Crystal; Symmetry; Case; Functional; Remark; Result
BaCoSi2; Pmmn, orthorhombic; calcium incorporated on the barium sublattice (CaBa), on 1 of 8 sublattice sites; HSE06 hybrid DFT; -; N(E) within ~0.4 eV of EF 0.414 states/eV per atom
TiNi2ZnAl4; I4/mmm, tetragonal; tantalum incorporated on the titanium sublattice (TaTi), on 1 of 4 sublattice sites; vdW-DF3-opt1; -; N(E) within ~0.4 eV of EF 0.390 states/eV per atom
Sc4IrPt2Zn; R-3m, rhombohedral; neutral scandium-site vacancy (VSc) (8-fold site), 32-site supercell; r2SCAN meta-GGA; -; N(E) within ~0.4 eV of EF 0.454 states/eV per atom
Ni4ZnO5; C2/m, monoclinic; neutral oxygen-site vacancy (VO) (next to 4 Ni and 2 Zn), 30-site supercell; GGA-PBEsol; "not the ground state; doubtful: the moment doesn't fit the electron count, so bands are partly filled on this k-mesh"; "N(E) within ~0.4 eV of EF 0.555 states/eV per atom; spin polarization ratio near the Fermi energy 1.93 %; net spin magnetization integrated over the cell 11.66 μ_B; largest local magnetic moment (spin contribution) 1.463 μ_B"